GaTaCGe in P3m1
functional: GGA-PBE
remark: doubtful
smallest first-neighbour distance of gallium: 1.994 Å